Simulation summary

| compound | case | functional | remark | result |
|---|---|---|---|---|
| O vacancy in amorphous In–Ga–Zn–O with a cation ratio In:Ga:Zn of 5:1:3 | 168-atom sample no. 5 | HSE06 (relaxed in HSE06) | a learned potential made the glass; not checked against measurements | migration energy for long-range transport measured from the global-minimum site, charge state +2 1.38 eV |
| O-vacancy defect in an a-In-Ga-O film composition of In:Ga = 2:1 (atomic) | 180-atom sample no. 6 | HSE06 (relaxed in HSE06) | a learned potential made the glass; not checked against measurements; corrected for the glass's own relaxation | migration energy for long-range transport measured from the global-minimum site, charge state +2 1.62 eV |
| O-vacancy defect in an a-In-Zn-O film composition of In:Zn = 1:5 (atomic) | 150-atom sample no. 2 | HSE06 | a learned potential made the glass; not checked against measurements; a lower path may be missing | migration energy for long-range transport measured from the global-minimum site, charge state +2 1.79 eV |
| interstitial H in amorphous InGaZnO4 of low density (4.75 g/cm³) | 168-atom sample no. 7 | HISS | a learned potential made the glass; the activation energy is too high, to judge by measurements | migration energy for long-range transport measured from the global-minimum site, charge state +1 1.70 eV |
| O vacancy in amorphous In–Ga–Zn–O with a cation ratio In:Ga:Zn of 1:3:6 | 154-atom sample no. 4 | r2SCAN | a learned potential made the glass; not checked against measurements; corrected for the glass's own relaxation | migration energy for long-range transport measured from the global-minimum site, charge state +2 1.04 eV |
| H interstitial defect in amorphous Ga2O3 | mean over samples | HSE06 | a learned potential made the glass; the activation energy is too high, to judge by measurements | migration energy for long-range transport measured from the global-minimum site, charge state +1 1.37 eV |
| interstitial H in amorphous Ga-Zn oxide (Ga:Zn = 1:1) | 162-atom sample no. 2 | HSE06 | a learned potential made the glass; the activation energy is too high, to judge by measurements | migration energy for long-range transport measured from the global-minimum site, charge state +1 1.32 eV |
| interstitial H in amorphous In-Ga oxide (In:Ga = 1:2) | 180-atom sample no. 4 | HISS | a learned potential made the glass; the activation energy is too high, to judge by measurements | migration energy for long-range transport measured from the global-minimum site, charge state +1 1.68 eV |